Computed values

Crystal  Space group  Case  experiment  Method  Remark  Mean electron effective mass [m_e]
orthorhombic ordered Zr0.25Ti0.75O2  C222, No. 21  +2.4% equibiaxial strain in (100)  -  GFN1-xTB (tight binding)  doubtful  1.36
trigonal In2O3  P3121, No. 152  -1% equibiaxial strain in (11-20)  unstrained In2O3 (Ia-3): electron mass 0.3 m_e (crystalline)  r2SCAN+rVV10  -  0.14
alpha-quartz SiO2  P3221, No. 154  [11-20] axis strained uniaxially by +2%  SiO2 (amorphous): electron mass 0.5 m_e (film, tunnelling effective mass, thermally grown thin oxide, Fowler-Nordheim tunnelling)  DFT-PBE  -  0.58
orthorhombic Al3PAs2  Imm2, No. 44  -  -  DFT-PBEsol  doubtful  0.31
TaNbO5  P2/m  -0.5% biaxial strain in the (010) plane  -  DFT-PBEsol  doubtful  0.63
tetragonal Ba3HfZr2O9  P4/mmm, No. 123  -  -  DFT-r2SCAN  -  0.53
RbPbI2Br  Pmmm  -  -  DFT-PBEsol  doubtful  0.48
cubic perovskite CsCaBr3  Pm-3m  -  -  DFT-r2SCAN  -  0.35
rhombohedral ordered In0.2Ga0.2Al0.6As  R3m, No. 160  -0.75% equibiaxial strain in (0001)  -  DFT-PBE  -  0.05
monoclinic ordered MoS0.25Se1.25Te0.5  Pm, No. 6  [010] axis strained uniaxially by -1.5%  -  DFT (LDA)  -  0.54
trigonal SnO2  P3221, No. 154  -  SnO2 (P42/mnm): electron mass 0.3 m_e (density-of-states)  LDA+U  -  0.22
monoclinic ordered SnS0.5Se1.5  P2/m, No. 10  +2.4% equibiaxial strain in (001)  -  r2SCAN+rVV10  -  0.30
RbNaPtI6  F-43m  -  -  DFT-PBE  doubtful: the gap is so narrow that the bands may be inverted  0.28
tetragonal Ca4PI5  I4/mmm, No. 139  -  -  GLLB-SC  -  0.46
cubic WO3  Pm-3m, No. 221  -  WO3 (P21/c): electron mass 0.9 m_e (298 K, approximate value)  rVV10  doubtful  0.25
La2WO6  I-42m  -  -  DFT-r2SCAN  doubtful  4.12
Al2B2N3P  Pmm2  -  -  DFT-PBE  -  0.36
TiSiO4  P-3m1  at 4 GPa  -  DFT (LDA)  -  1.16
monoclinic Mn2PI  Cm, No. 8  [100] axis strained uniaxially by -2%  -  DFT-PBE  doubtful  0.64
tetragonal LuAgS2  I41/amd, No. 141  +0.8% equibiaxial strain in (100)  -  DFT-PBEsol  -  0.25
orthorhombic SrPbSn2O6  Amm2, No. 38  -  -  PBE+D3(BJ)  -  0.52
rhombohedral ordered MgSn0.5Si0.5O3  R3, No. 146  ε = +3% along [0001], all other strain components zero  -  DFT (LDA)  -  0.36
tetragonal ordered PbHf0.5Ti0.5O3  P4mm, No. 99  -  -  DFT (LDA)  doubtful  0.77
cubic ZnLu2S4  Fd-3m, No. 227  -  -  PW91  -  0.21